Computed values

DFT-r2SCAN predicts that Hf6CrRu5 [Immm] has a magnetic moment on the chromium atom of 2.24 μB.
DFT-HSE06 gives Na2S [P63/mmc] a calculated min. direct gap of 2.75 eV and a calculated E_g^SOC of 2.75 eV.
r2SCAN+SOC gives C₁₂H₁₀BiBr₃N₂ [P1̄] a r²SCAN bandgap including SOC of 2.26 eV.
DFT-r2SCAN gives HfZnZr₂ [P4/mmm] an occupation n_5d per Hf atom of 3.0, an occupied Hf 5d band center relative to the Fermi level of -1.47 eV, an occupation n_4d per Zr atom of 3.3, an occupied Zr 4d band center relative to the Fermi level of -1.54 eV, an occupation n_3d per Zn atom of 9.9 and an occupied Zn 3d band center relative to the Fermi level of -7.30 eV.
DFT-r2SCAN predicts that AcAlO₆Pu [P312] has a volume of 14 Å³/atom.
DFT-r2SCAN gives In₄Rh₃Ru [P4/mmm] a bulk modulus B of 174 GPa.
r2SCAN+rVV10 predicts that Au2InSnBi [C2/m] has a small-sphere absorption in water over the 400–700 nm range of 12 μm²/μm³ and a small-sphere absorption in water over the 700–1350 nm range of 3.0 μm²/μm³.
DFT-r2SCAN predicts that Ga₂PdSc [Cmcm] has a nearest-neighbour Pd–Ga distance of 2.56 angstrom and a nearest-neighbour Sc–Pd distance of 2.80 angstrom.